{"compound": "clean Rh(111) surface", "system": "surface Rh atom (bonded to H and 9 Rh, and to C of the adsorbate; 0.3 Å above the adsorbate-free surface's top heavy atom) beside the adsorbed product of the step C5H5* → C5H4* + H* (earlier: Cp is adsorbed alone), surface concentration Γ = 1.01 nm⁻²", "method": "r2SCAN+rVV10", "remark": "the product may have lower forms", "bond length Rh-H [Å]": 1.78, "shortest bond length Rh-Rh [Å]": 2.69, "longest bond length Rh-Rh [Å]": 2.90, "bond length Rh-C (to the adsorbate) [Å]": 2.03}